| Compound | Symmetry | Case | Functional | Remark | ¹⁷⁷Hf isotropic hyperfine parameter a_iso [MHz] | Axial hyperfine constant b of hafnium-177 with A∥ = a + 2b [MHz] |
|---|---|---|---|---|---|---|
| baddeleyite-type HfO2 | - | Mn replacing Hf, charge +2, spin 5/2, about C1 symmetry, nucleus: Hf with 7 O at 2.02 to 2.29 Å, 3.89 Å from the atom with the most spin | PBEsol on HSE06 geometries | hardly checked against measurements for such a metal; the isotropic part lacks core polarization | -3.98 | 0.15 |
| ordered Hf0.5Zr0.5O2 | #7 | La replacing Zr, polar orthorhombic phase, Hf and Zr in alternate (001) planes, charge 0, spin 1/2, about C1 symmetry, nucleus: Hf with 7 O at 2.01 to 2.34 Å, 2.08 Å from the atom with the most spin | HSE06 | a lower, rearranged state exists; the isotropic part lacks core polarization | -24.7 | -1.01 |
| HfSiO4 | I41/amd | vacancy of O, charge -3, spin 1/2, about Cs symmetry, nucleus: Hf with 6 O at 2.20 to 2.74 Å, 1 Si at 2.53 Å and 1 Hf at 3.06 Å, with the most spin | HSE06 | hardly checked against measurements for such a metal; the state is in doubt; the orbital term is left out, and may be large; the isotropic part lacks core polarization | -38.5 | 10.4 |